An O atom (bonded to 4 In; 3.28 Å from the defect) at an O vacancy holding one H (charge +1; as H on metal; the missing O was bonded to 3 In; nearest metals In at 2.3 Å, In at 2.7 Å, In at 2.8 Å, In at 2.8 Å and In at 3.6 Å) in amorphous form of In$_{2}$O$_{3}$ was studied in HSE06 on r2SCAN geometries (remark: such values missed their lab check; a learned potential made the glass), where its oxygen-17 quadrupolar coupling C_Q equals -2.29 MHz. An O atom (bonded to 1 In, 1 Ga and 1 Zn; 2.20 Å from the defect) at interstitial H (charge -1; as a hydroxyl; nearest metals Ga at 2.5 Å, Ga at 2.5 Å, Ga at 2.8 Å, Ga at 2.9 Å and In at 3.0 Å) in amorphous form of InGaZnO$_{4}$ was studied in r2SCAN (remark: such values missed their lab check; a learned potential made the glass; metals trap two of the electrons, and in HSE06 such forms are almost never as stable as charge +1; includes a lasting rearrangement of the glass), where its oxygen-17 quadrupolar coupling C_Q equals 3.02 MHz and its electric field gradient asymmetry parameter equals 0.84. Within HSE06 on r2SCAN geometries, an O atom (bonded to 1 In and 2 Ga; 2.88 Å from the defect) at an O vacancy holding one H (charge +1; as H on metal; the missing O was bonded to 2 In and 2 Ga; nearest metals Ga at 1.8 Å, Ga at 2.2 Å, In at 2.3 Å, In at 2.7 Å and Ga at 3.5 Å) in amorphous indium gallium oxide with an atomic In:Ga ratio of 1:2 (remark: such values missed their lab check; a learned potential made the glass; includes a lasting rearrangement of the glass) is found to have an oxygen-17 quadrupolar coupling C_Q of 5.55 MHz. Within r2SCAN, an O atom (bonded to 4 In at 2.07 to 2.32 Å) in amorphous 5:1:6 indium-gallium-zinc oxide (pristine structure from quench run 3) (remark: such values missed their lab check; a learned potential made the glass; the sign means little, as η is near 1) is found to have an oxygen-17 quadrupolar coupling C_Q of -1.69 MHz and an electric field gradient asymmetry parameter of 0.96. An O atom (bonded to 3 In and 1 Zn at 1.89 to 2.19 Å) in amorphous 2:1:1 indium-gallium-zinc oxide (pristine structure from quench run 7) was studied in r2SCAN (remark: such values missed their lab check; a learned potential made the glass), where its oxygen-17 quadrupolar coupling C_Q equals 1.55 MHz and its electric field gradient asymmetry parameter equals 0.41.